Computed values

Formula  Symmetry  System  Theory  Density of states within about 0.4 eV of the Fermi energy [states/eV per atom]
La2SbTe3  P4/nmm  P substituting for Te (site 1 of 3), 4.17% P  r2SCAN+D4  0.187
Nb3W5  Im-3m, no. 229  neutral H in an interstitial position (H_i), 32-atom cell  PBEsol  0.481